Calculated properties

r2SCAN+rVV10 gives Si3H8 adsorbed on methyl-functionalized amorphous SiO₂ (model of SiOCH) with 2.8 Si-CH₃/nm² and 1.4 OH/nm² (1.45 nm² supercell) (remark: one patch of a glass that a learned potential made; the slab may have a lower form) a shortest H–H distance between the molecule and the surface of 1.96 Å.

r2SCAN+rVV10 gives bis(dimethylamino)dimethylsilane adsorbed on AlN(0001) with a mixed 3:1 NH₂:NH₃ termination, one group on every top Al atom (1.00 nm² supercell) (remark: the polar slab has an unscreened field) a shortest H–H distance between the molecule and the surface of 2.11 Å and a net QTAIM (Bader) charge of the adsorbed species of 0.00 e.